Simulation summary

At the DFT-HSE06 level, Ba8In8O19 (space group Cm) shows a formation energy of -2.1 eV per atom. According to DFT-PBEsol, Pt5Ge2 (space group C2/c) has a formation energy of -0.3 eV per atom. At the r2SCAN+rVV10 level, KIn2Ga2 (space group I4/mmm) shows a formation energy of -0.2 eV per atom. According to DFT-r2SCAN, BaY2F8 (space group C2/m) has a formation energy of -4.4 eV per atom. According to DFT-r2SCAN, Ag5InSn (space group C2/c) has a formation energy of 0.0 eV per atom. According to DFT-r2SCAN, Ta54N (space group P-4m2) (spin-paired calculation) has a formation energy of 0.0 eV per atom. At the r2SCAN+rVV10 level, ScIn15Sb16 (space group Cm) shows a formation energy of -0.2 eV per atom. At the DFT-HSE06 level, BiTiNbO6 (space group Pna21) shows a formation energy of -2.5 eV per atom. At the r2SCANh level, Mg17CdZn18Se18S18 (space group P3m1) shows a formation energy of -1.3 eV per atom. At the DFT-r2SCAN level, CaLaGa3O7 (space group P21) shows a formation energy of -2.7 eV per atom. At the r2SCAN+rVV10 level, Li2FeI4 (space group Pnma) shows a formation energy of -0.9 eV per atom. According to DFT-r2SCAN, Zr8C3O2 (space group C2/m) has a formation energy of -1.4 eV per atom. According to r2SCAN+rVV10, Ba3Lu4O9 (space group R3) has a formation energy of -3.6 eV per atom. At the r2SCAN0 level, Hf7MoO16 (space group P1) shows a formation energy of -3.6 eV per atom. At the DFT-HSE06 level, Ca2MoO5 (space group P1) shows a formation energy of -2.6 eV per atom. According to DFT-r2SCAN, Sr2FeWO6 (space group P21/c) has a formation energy of -2.7 eV per atom. At the DFT-r2SCAN level, NaLiO (space group P4/nmm) shows a formation energy of -1.7 eV per atom. According to r2SCAN+rVV10, Rb2VO3 (space group Cmcm) has a formation energy of -2.4 eV per atom. According to r2SCAN+U, FeAlO3 (space group R-3) has a formation energy of -2.5 eV per atom. According to r2SCAN+U, Ba2MnO4 (space group I4/mmm) has a formation energy of -2.6 eV per atom. At the DFT-r2SCAN level, KSn2Se4 (space group Cm) shows a formation energy of -0.7 eV per atom. At the r2SCAN+rVV10 level, BaLa3Se4 (space group P63/mmc) shows a formation energy of -2.3 eV per atom. At the DFT-r2SCAN level, TbReB4 (space group Pbam) shows a formation energy of -0.6 eV per atom. At the DFT-r2SCAN level, Lu2MgNi9 (space group R3m) shows a formation energy of -0.3 eV per atom. At the DFT-r2SCAN level, α-quartz-type GaAsO4 (space group P3121) shows a formation energy of -1.6 eV per atom. Experimentally, it has a formation enthalpy of -240.6 kcal/mol (298 K). According to DFT-r2SCAN, Hg3SeS2 (space group C2) has a formation energy of -0.2 eV per atom. At the r2SCAN+rVV10 level, Li2GeTe3 (space group Imm2) shows a formation energy of -0.6 eV per atom. At the DFT-r2SCAN level, MgSnN2 (space group Pna21) shows a formation energy of -0.5 eV per atom. According to DFT-r2SCAN, K3GaO3 (space group C2/m) has a formation energy of -1.8 eV per atom. According to optB86b-vdW, 1T-SiTe2 has a formation energy of 0.1 eV per atom. At the DFT-r2SCAN level, Ba4Nb25O40 (space group P2/m) shows a formation energy of -2.7 eV per atom. At the r2SCAN+U level, manganostibite (Mn7SbO8(AsO4)) shows a formation energy of -1.9 eV per atom.